First-principles data

Compound  Symmetry  System  Functional  Remark  Result
the gas-phase reaction Si(CH3)3(N(CH3)2) + Si(OH)3(Si(OH)3) → Si(CH3)3(Si(OH)3) + Si(OH)3(N(CH3)2)  -  second reactant: a molecular model of an oxygen vacancy, which is an Si-Si bond; surface modeled: silica  r2SCAN-D4//ωB97X-D3(BJ)  not checked against measurements  ΔH_r(T = 298 K) -18.2 kJ/mol
monoclinic hafnium dioxide  -  W-for-Hf substitution, overall spin moment 2 μB when the defect charge is 0, 3 μB when it is -1  r2SCAN + one-dimensional multiphonon theory with HSE06 coupling  from an extrapolated curve; other routes probably dominate; such values missed their lab check badly, and real capture can be far faster  direct non-radiative multiphonon capture cross-section for electrons at 300 K, defect initially in charge state 0 2.1e-19 cm²
free-standing ZrO₂ slab (parent phase: polar orthorhombic Pca21, orientation: (010), cation layers: 6)  -  polar c axis, 2×1 supercell, clean surfaces  HSE06 on r2SCAN+rVV10 geometries  this method missed its lab check; the k-mesh can miss a band edge  ionization energy (IE) from the bulk VBM to the mean vacuum level of the two faces 9.08 eV
Mo_n cluster (n = 3) on Si₀.₅Ge₀.₅(100)-(2×1) precovered with one H per dimerized surface atom  -  putative global minimum, including any reaction with the surface  rev-vdW-DF2  the same calculation in r2SCAN+rVV10 missed its lab check; an atom lies within the surface; includes the cost of raising sunken adatoms to the surface; it reacts with the surface, and a lower structure may well be missing  E_b/n relative to isolated adatoms (positive = attractive) 1.50 eV
electron-impact ion-pair formation from gas-phase Bi(SH) giving Bi⁺ + SH⁻  -  -  B2GP-PLYP-D3(BJ)//ωB97X-D3(BJ)  not checked against measurements; an atom's spin-orbit lowering may be too small  E_th (thermochemical, 0 K) 7.32 eV
clean GaN(0001)-2×2 with Ga adatoms  -  band of the wag of H bonded to two Ga (mixed with the bend of GaH bonded to three N; one mode per cell) at the reacting site after the step H2(g) → H* + H* (at an adatom and the nearest rest atom (bare Ga and bare Ga)), 1.0 nm² supercell  r2SCAN+rVV10  the product may have lower forms; less sure, as it couples to atoms that were held  ω_harm 607 cm^-1; harmonic wavenumber after deuteration (H → D) 430 cm^-1
Cp adlayer on Al-terminated Al₃Ta(110)  -  1.4 nm² surface supercell  rev-vdW-DF2  a forced packing, past saturation  eΦ at an adsorbate coverage of 5.0 per nm² 4.16 eV
α-quartz silicon dioxide  P3₂21, no. 154  Cu–N complex (Cuᵢ–N_O), charge +2, spin 1, about C1 symmetry, nucleus: Cu with 1 N at 1.85 Å and 2 O at 1.91 to 2.21 Å, part of the defect, 1.85 Å from the atom with the most spin  HSE06  -  ∫(ρ↑ − ρ↓) dV over the atom's Voronoi cell 0.760 electrons; local s-channel spin population (PAW-sphere projection) 0.039 electrons; p-projected spin magnetization within the atom's PAW sphere -0.001 electrons; d-orbital spin population in the atom's PAW sphere 0.708 electrons
a-Ga₂O₃  -  Ga atom (neighbours O at 1.77, 1.82, 1.85 and 1.88 Å; nearest metal Ga at 2.75 Å; 4.29 Å from the defect) at an O vacancy holding one H (charge 0; as H on metal; the missing O was bonded to 3 Ga; nearest metals Ga at 1.8 Å, Ga at 1.9 Å, Ga at 2.1 Å, Ga at 3.1 Å and Ga at 3.3 Å)  LAK on r2SCAN geometries  not checked against measurements; a learned potential made the glass; the isotropic part lacks core polarization; this form is never the stable one in HSE06  Fermi contact term of the ⁶⁹Ga nucleus 50.7 MHz; ⁶⁹Ga principal HFCC (smallest in magnitude) 48.2 MHz; ⁶⁹Ga hyperfine tensor eigenvalue of second-largest magnitude 49.5 MHz; principal value of A(⁶⁹Ga) with the largest magnitude 54.4 MHz
gas-phase reaction Al(CH3O)(CH3)2 → Al(CH3O) + C2H6  -  -  optB88-vdW//PBE0-D3(BJ)  not checked against measurements  ΔH_r(T = 298 K) 93.8 kJ/mol
adsorbed SiF₂CH₃ on the Mo–Si-terminated t-MoSi₂(110) surface (t = tetragonal)  -  -  rev-vdW-DF2  -  closest Si(ads)–Mo(surf) contact 2.57 Å; d(C–H) in the adsorbate 1.10 Å; d(C–Si) in the adsorbate 1.88 Å; d(Si–F) in the adsorbate 1.64 Å
H-saturated Si(111) (one H bonded to each top Si atom) after 1.7 HCl per nm² have been adsorbed  -  surface unit cell of 1.15 nm²  r2SCAN+rVV10  a rebuilt layer, which a real surface needn't reach; this method missed its lab check on level shifts  vacuum level shift relative to the unmodified surface, referenced to the electrostatic potential deep in the slab 0.47 eV
HF-assisted hydrolysis of the Si-F bond of Si(SiH₃)₃-F (cluster model of halogen-etched Si) in water  -  associative pathway, 3 additional explicit waters, etchant concentration 1 mol/L  LC-ωPBE-D3(BJ)/SMD//B3LYP-D4  this method missed its lab check  Gibbs free energy of the reactant complex relative to the separated reactants at 25 °C 27.4 kJ/mol; free energy of the adduct intermediate relative to the isolated reactants at 25 °C 49.1 kJ/mol; ΔG(TS2, Si–F cleavage + H transfer) vs. separated reactants at 25 °C 66.2 kJ/mol; free energy of the product complex with respect to the isolated reactants at 25 °C 39.2 kJ/mol
the gas-phase ligand exchange Nb(CH3)3Cl2 + AlCl3 → Nb(CH3)2Cl3 + Al(CH3)Cl2  -  -  CCSD(T)//ωB97X-D3(BJ)  not checked against measurements  ΔH_r(T = 298 K) -10.6 kJ/mol
asymmetric 26.5° grain boundary (7 -12 4)/(-13 -6 2) (Σ19) in CsCl-type NiAl  -  -  r2SCAN + Landauer transport  this method missed its lab check on pure metals' clean boundaries; a form of nearly equal energy has another resistance  AR 0.457 fΩ m²; ⟨R⟩ for electrons impinging from the (7 1̄2 4) grain 32.7 %; ⟨R⟩ for electrons impinging from the (1̄3 6̄ 2) grain 31.3 %; conductance per area from the Landauer formula 0.7005 ×10¹⁵ S/m²
vacuum-separated Hf₀.₅Zr₀.₅O₂ (010) slab containing 6 cation layers and constructed from the monoclinic structure (space group P21/c)  -  alternating planes of hafnium and zirconium, uptake of 2 HCl per 27 Å² cell on each face  r2SCAN+rVV10  not checked against measurements; sensitive to the arrangement of H; the k-mesh can miss a band edge  IP (average of both sides) 7.89 eV; average electron affinity (EA) of the top and bottom surfaces 4.20 eV; theoretical VBM–CBM gap (counting any surface states) 3.69 eV